Computed values

GGA-PBEsol run on tetragonal CaGa₂NiRu [I4̄m2] finished: volume = 17.3 Å³/atom
GGA-PBEsol run on monoclinic AlAs₃In₂ [C2] finished: volume = 26.2 Å³/atom